Calculated properties

Calculations on one impact of a neutral 25 eV Ar atom on HF-treated α-cristobalite SiO₂(101), 4.9 single silanols and 2.5 added HF per nm² (0° off-normal, 0 K slab, initial line of flight 1.30 Å from O (z = 1.1 Å) and 0.26 Å from Si (z = 2.1 Å), depth z positive into the slab from the outermost host atom) with r²SCAN molecular dynamics (remark: one trajectory, not a mean) yield a projectile KE after 1.2 fs of 25.01 eV, a projectile KE after 7.1 fs of 24.95 eV, a projectile KE after 13 fs of 24.81 eV, a projectile KE after 18.9 fs of 24.56 eV, a projectile KE after 24.9 fs of 23.90 eV and a projectile KE after 30.9 fs of 20.54 eV. With r²SCAN molecular dynamics, we obtain for one impact of a neutral 25 eV Ar atom on β-Si₃N₄(0001) with NH₂ and NH coverages of 6.0 and 6.0 nm⁻² (incident along the normal, on a line that passes 1.55 Å from H 0.1 Å above the top and 0.40 Å from H 0.8 Å below the top, slab at 0 K, depths below the host's highest atom, negative above it) (remark: one trajectory, not a mean) a projectile KE after 37.1 fs of 3.66 eV, a projectile KE after 54.4 fs of 1.80 eV, a projectile KE after 91.4 fs of 3.70 eV, a projectile KE after 119.8 fs of 4.03 eV, a projectile KE after 160.8 fs of 4.60 eV and a projectile KE after 186.6 fs of 4.65 eV.